Sn2Si3C2Ge3 (0 1 0) surface (Cm, no. 8), 3.8 Å slab
functional: DFT (LDA)
ionization energy: 4.9 eV

SiPBr (Ima2), Te substituting for Br, 1 in 10
functional: PBE+D3(BJ)
net spin moment of the cell: 1 μB
largest spin moment on one atom: 0.176 μB

delta3-molybdenum mononitride, B_i[0], supercell of 32 atoms
functional: DFT-PBEsol
density of states within about 0.4 eV of the Fermi level: 0.423 states/eV per atom

mackinawite (iron(II) sulfide) (P4/nmm, no. 129), free-standing 2D crystal, N = 2 layers
functional: PBE+rVV10L
remark: doubtful
work function: 4.9 eV

WGe2SiO8 (Immm, no. 71), Si_Ge[0], vs. pure elements, 24 atoms/cell
functional: DFT-PBEsol
remark: doubtful: it includes the strain energy of another functional's geometry
defect formation energy: -2.6 eV

ε-molybdenum trioxide
functional: rev-vdW-DF2
mean spacing of the layers: 7.065 Å

YInSc2Al2N6 (C2, no. 5)
functional: rev-vdW-DF2
remark: doubtful: it includes the strain energy of another functional's geometry
energy of mixing from YScAlN3 and InScAlN3 in the Imm2 structure: -12.05 meV/atom

B5AlSb6 (P3m1, no. 156), Ge_B (site 3 of 5), sublattice concentration 1/20
functional: DFT (r2SCAN)
remark: doubtful
density of states within about 0.4 eV of the Fermi level: 0.126 states/eV per atom

SnGeSeTe (11-20) surface (R3m, no. 160), 4.2 Å slab
functional: revPBE
calculated band gap: 1.0 eV

awaruite (Ni3Fe), (1 1 1) facet, 6.0 Å slab
functional: DFT (LDA)
work function: 5.1 eV

NaYBi intermetallic (I4/mmm, no. 139), (1 0 0) facet, 9.0 Å slab
functional: DFT-PBE
surface energy: 0.7 J/m2

Si3As4 (P31c, no. 159)
functional: DFT (r2SCAN)
energy of formation: 0.1 eV/atom

Hf3ZrO8 (hafnium zirconium oxide) (Pmm2, no. 25), Vac_O[0] (site 3 of 6), supercell of 24 atoms
functional: HSE06@PBE
calculated widest gap near the Fermi level: 3.410 eV
calculated gap between filled and empty levels: 2.017 eV

CdZnTe2 (cadmium zinc telluride) (R3m, no. 160), Vac_Cd[0], supercell of 28 atoms
functional: DFT-PBE
calculated widest gap near the Fermi level: 0.725 eV
calculated gap between filled and empty levels: 0.000 eV

SnGe (tin germanide) (P63mc, no. 186)
functional: MACE-MPA-0 (machine-learned potential)
volume: 29 Å³/atom

HfZrSe4 (hafnium zirconium selenide) (C2/m, no. 12), free-standing 2D crystal, N = 2 layers
functional: DFT (LDA)
ionization energy: 5.7 eV

Sn2STe2Se (P2/m)
functional: LAK
remark: doubtful: it includes the strain energy of another functional's geometry
energy of formation: -0.1 eV/atom

Ge5Si (P3m1), neutral Ge-on-Si antisite, 24-atom cell
functional: DFT-PBEsol
mean outward shift of the defect site's first shell of neighbours: 0.036 Å
largest shift of a host atom: 0.043 Å

HfSiC2 (P3m1, no. 156)
functional: DFT-PBE
mean electron mass: 0.86 m_e

AgAl5 intermetallic (C2/m, no. 12), (1 0 0) facet, 7.1 Å slab
functional: DFT-PBEsol
calculated band gap: 0.0 eV

antimony tribromide (SbBr3) (R-3, no. 148), free-standing 2D crystal, number of layers: 1
functional: PBE0@PBE
electron affinity: 3.2 eV

Ti3Mo3Al2C4 (titanium molybdenum aluminum carbide) (P3m1, no. 156), Fe_Mo (site 3 of 3), sublattice concentration 1/12
functional: SevenNet-0 (machine-learned potential)
substitution energy: 0.6 eV

Hf4SnGeSi2O16 (P-4m2, no. 115)
functional: DFT-PBE
volume: 12 Å³/atom

GeSi2N4 (P21/m, no. 11), Ga_Ge, sublattice concentration 1/4
functional: MACE-MPA-0 (machine-learned potential)
substitution energy: 0.4 eV

fluorite-type platinum dialuminide (1 1 1) surface, 13.6 Å slab
functional: PBEsol+SOC
density of states within about 0.2 eV of the Fermi level: 0.436 states/eV per atom

gold (Au), thin film exposing the (111) face, thickness ≈ 12 Å, Ag substituted for the outermost Au
functional: DFT-PBE
remark: doubtful
density of states within about 0.2 eV of the Fermi level: 0.296 states/eV per atom

sulvanite Cu3VS4 (P-43m, no. 215)
functional: DFT-PBEsol
density: 4.077 g/cm³
mean distance to the nearest neighbour: 2.228 Å
lattice constant a: 5.321 Å
mean distance from S to its 4 nearest neighbours: 2.254 Å
measured: density = 4 g/cm³ (sulvanite, specific gravity, natural mineral), a = 5.37 Å (cubic, P-43m cell)

W2S3Se (Pmn21, no. 31), free-standing 2D crystal, number of layers: 1
functional: DFT (LDA)
remark: doubtful
ionization energy: 5.9 eV

ZrGeO4 (Cmmm)
functional: DFT-PBE
mean electron mass: 0.37 m_e

In4TeSeS2 (Cm, no. 8), free-standing 2D crystal, N = 2 layers
functional: vdW-DF-cx
remark: doubtful
electron affinity: 4.3 eV

Sc6VTe2 (scandium vanadium telluride) (P-62m, no. 189)
functional: DFT (r2SCAN)
density: 4.660 g/cm³
mean distance to the nearest neighbour: 2.860 Å
lattice constant a: 7.660 Å
lattice constant c: 4.038 Å
mean distance from Sc to its 2 nearest neighbours: 2.870 Å

CoAuCuIn intermetallic (F-43m, no. 216), (1 1 0) facet, 6.4 Å slab
functional: DFT (LDA)
work function: 5.0 eV